1. KTlSe2 (space group I-42d, no. 122): r2SCAN formation energy from the elements -0.76 eV atom⁻¹
2. ScTa3C4 (space group Pm-3m, no. 221): r2SCAN, from the Fermi surface average plasma frequency 6.36 eV
3. foordite SnNb2O6: r2SCAN magnetic moment 0.00 Bohr magnetons per atom
4. TiGe2O6 (space group P-31m, no. 162): r2SCAN+rVV10 frequency of the lowest-lying optical mode 165 cm⁻¹, frequency of the softest polar mode 247 cm⁻¹, width of the negative-permittivity region between 30 and 330 cm⁻¹ 45 cm⁻¹
5. CsGaO2 (space group Cmc21, no. 36): HSE06, on the structure from r2SCAN optical dielectric constant ε∞ calculated with HSE06 2.71
6. Cu3InSe4 (space group P-4m2): PBEsol magnetic moment 0.00 Bohr magnetons per atom
7. carbon nitride imide (C2HN3): HSE06 calculated bandgap energy 6.10 eV
8. NdSb2 (space group Cmce): r2SCAN+rVV10, from the Fermi surface average plasma frequency 3.48 eV
9. SnCl2·H2O (space group P212121, no. 19): r2SCAN+rVV10 shear modulus μ 8 GPa, Young's modulus of elasticity 19 GPa
10. ScRu3C (space group Pm-3m, no. 221): r2SCAN ⟨σ_abs⟩/V over the 700–1350 nm band for a small sphere in H₂O 6.0 μm² per μm³, ⟨σ_abs⟩/V over the 400–700 nm band for a small sphere in H₂O 5.7 μm² per μm³
11. tetragonal BiOCl (space group P4/nmm): r2SCAN+D3 magnetic moment 0.00 Bohr magnetons per atom
12. Th2SiP (space group R-3m, no. 166): r2SCAN energy width ΔE of the transparent range above the lowest plasmon resonance 0.00 eV, bandwidth of hyperbolic dispersion 0.00 eV, C* value in CIELAB colour space 3, CIELAB lightness 68, colour coordinate a* 1, CIE b* -3